Simulation summary

- La2CuP2O (space group No. 12): r2SCAN shifted to the HSE06 gap n_b(589 nm) 3.15, refractive index at 589 nm normal to the bc plane 3.07, c-axis refractive index at 589 nm 3.70